According to r²SCAN with HSE06 band edges, the point defect Mg_Al in zinc gallium aluminum oxide ZnGaAlO4 (space group Imma, orthorhombic) (optimal growth conditions for forming the defect) (remark: further charges may be stable) has a formation energy E_f of the defect with charge 0 for a Fermi level at the top of the valence band of 1.86 eV and a formation energy E_f of the defect with charge -1 for a Fermi level at the top of the valence band of 2.78 eV.
According to r²SCAN with HSE06 band edges, the point defect O_i in orthorhombic barium metagermanate (optimal growth conditions for forming the defect) has a formation energy E_f of the defect with charge +2 for a Fermi level at the top of the valence band of 0.72 eV, a formation energy E_f of the defect with charge +1 for a Fermi level at the top of the valence band of 0.81 eV, a formation energy E_f of the defect with charge 0 for a Fermi level at the top of the valence band of 2.17 eV, a formation energy E_f of the defect with charge -1 for a Fermi level at the top of the valence band of 5.13 eV and a formation energy E_f of the defect with charge -2 for a Fermi level at the top of the valence band of 8.39 eV.